Computed values

1. NO on an a-SiO₂ surface with an OH density of 4.1 nm⁻², coverage 0.69 × 10¹⁴ cm⁻², molecular state: rev-vdW-DF2//r2SCAN+rVV10 (remark: the same calculation in r2SCAN+rVV10 missed its lab check; one small patch, and a learned potential made the glass; the surface is metastable, as it has a lower form) adsorption energy (negative if bound) -0.27 eV
2. trisilylamine adsorbed on Si(100)-(2×1), with one H on each dimer atom, coverage 0.85 per nm², intact: RPBE-D3//r2SCAN+rVV10 (remark: not checked against measurements) adsorption energy (negative if bound) -0.40 eV
3. SiCl₂ adsorbed on the hydroxylated α-Al₂O₃ (0001) surface (15.3 bridging OH nm⁻²), coverage 0.73 × 10¹⁴ cm⁻², molecular state: ωB97M-V//r2SCAN+rVV10 (remark: not checked against measurements) adsorption energy (negative if bound) -1.57 eV
4. HI adsorbed on hydroxylated monoclinic HfO2(-111), with 2.3 terminal OH and 2.3 bridging OH per nm², coverage 0.76 per nm², intact: HSE06-D3//r2SCAN+rVV10 (remark: not checked against measurements; at best metastable, as a reacted form is lower in r2SCAN+rVV10) adsorption energy (negative if bound) -0.65 eV